HISS gives AgSn in P2/m a D(E) averaged from about 0.4 eV below to about 0.4 eV above EF of 0.292 states/eV per atom. vdW-DF-C09 gives Ti4WMo3C4 in R3m a D(E) averaged from about 0.4 eV below to about 0.4 eV above EF of 0.725 states/eV per atom. rev-vdW-DF2 gives Mg4PtAu3Ga2 in C2 a D(E) averaged from about 0.4 eV below to about 0.4 eV above EF of 0.331 states/eV per atom. HSE06 predicts that YCo2GeAs in Fmm2 has a D(E) averaged from about 0.4 eV below to about 0.4 eV above EF of 0.332 states/eV per atom, a degree of spin polarisation around EF of -11.31 % and a maximum atom-resolved spin moment of 1.128 Bohr magnetons. HISS predicts that TiAl5 in R-3c has a D(E) averaged from about 0.4 eV below to about 0.4 eV above EF of 0.454 states/eV per atom. HSE06 predicts that MnPSe4 in P-1 has a D(E) averaged from about 0.4 eV below to about 0.4 eV above EF of 0.269 states/eV per atom, a degree of spin polarisation around EF of 14.76 % and a maximum atom-resolved spin moment of 3.461 Bohr magnetons. r2SCAN predicts that MoSi2C3 in P63mc has a D(E) averaged from about 0.4 eV below to about 0.4 eV above EF of 0.287 states/eV per atom. PBEsol+D3(BJ) predicts that In3Sn2GeSb3 in R3 has a D(E) averaged from about 0.4 eV below to about 0.4 eV above EF of 0.370 states/eV per atom and an enthalpy of mixing ΔH_mix from the P3m1 end members InSnSb and InGeSb of 6.508 meV per atom.